Simulation summary

Formula, Symmetry, Case, Method, Remark, Result, measured
rhombohedral W4Re, R-3m, "(0001)-oriented surface, film 4.5 angstroms in thickness", DFT-LDA, doubtful: it includes the strain energy of another functional's geometry, γ_surf 4.05 J m-2, -
Ba2SrTi3O9, P-3m1, -, TPSS, doubtful: it includes the strain energy of another functional's geometry, alloy formation enthalpy from the Pm-3m parent compounds BaTiO3 and SrTiO3 4.580 meV atom⁻¹, -
tetragonal RhCoAl2, P4/mmm, -, r2SCAN meta-GGA, -, unit-cell parameter a 2.920 Å; unit-cell edge length c 5.771 Å, -
monoclinic In3Al2As3Sb2, Cm, "V_{In} (q = 0) (next to 3 As and 1 Sb), 30-atom simulation cell", DFT (PBE), -, average outward movement of the atoms coordinating the defect site -0.326 Å; largest atomic shift in the host crystal 0.515 Å, -
orthorhombic ordered PdSn0.5Ge0.5, Pmn21, "(100)-oriented surface, film 7.1 angstroms in thickness", DFT (PBE), -, theoretical band gap 0.00 eV, -
ThWB4, Cmmm, "Ba substituting for Th, 1 in 4", r2SCAN meta-GGA, -, unit-cell parameter a 7.584 Å; b-axis lattice constant 9.737 Å; unit-cell edge length c 3.772 Å; average distance from the impurity site to the 18 nearest atoms 2.966 Å; ΔV/V (per-atom volumes) 2.109 %, -
NaCl-type LaSb, -, "(001)-oriented surface, film 16.1 angstroms in thickness", DFT (PBEsol), -, γ_surf 0.58 J m-2, -
trigonal HfNbN2, P-3m1, "(11-20)-oriented surface, film 4.5 angstroms in thickness", PET-OMat-S (machine-learned potential), -, γ_surf 2.06 J m-2, -
CuPt-type In0.5Ga0.5As, -, "V_{As} (q = 0) (next to 3 Ga and 1 In), 28-atom simulation cell", DFT (PBEsol), -, average outward movement of the atoms coordinating the defect site -0.154 Å; largest atomic shift in the host crystal 1.062 Å, -
hexagonal TiMoS4, P-6m2, "Se_{S} (next to 3 Mo), substituted fraction x = 1/16", PET-OMat-S (machine-learned potential), doubtful: it includes the strain energy of another functional's geometry, ΔE_sub 0.22 eV, -
orthorhombic Sr3As4, Fdd2, "(010)-oriented surface, film 8.9 angstroms in thickness", DFT (PBEsol), -, γ_surf 0.55 J m-2, -
IrO2, P42/mnm, "neutral O interstitial, 24-atom cell", r2SCAN meta-GGA, -, largest atomic shift in the host crystal 0.691 Å, -
rutile MoO2, P42/mnm, "(100) surface, 4.6 Å film", DFT (PBEsol), -, density of states within about 0.2 eV of the Fermi energy 0.735 states/eV per atom; spin polarization ratio near the Fermi energy -20.44 %, -
cubic W3Au, Fm-3m, -, DFT (PBEsol), -, mean atomic volume 16.1 Å³/atom, -
rhombohedral GeBiSbTe4, R3m, "ultrathin sheet, 1 ML", HSE06@PBE, -, theoretical band gap 0.64 eV, "bulk GeBiSbTe4 (trigonal, R-3m): band gap = 0.2 eV"
triclinic Ga4Al4As3Sb5, P1, "Te_{Sb} (site 5 of 5), substituted fraction x = 1/10", SevenNet-0+D3(BJ) (machine-learned potential), -, ΔE_sub -0.33 eV, -